DFT results

Zn2AlIn3Si2N8 [C2] by LDA (remark: doubtful: it includes the strain energy of another functional's geometry) -> energy of mixing from ZnAl2SiN4 and ZnIn2SiN4 in the I-42m structure 12.97 meV/atom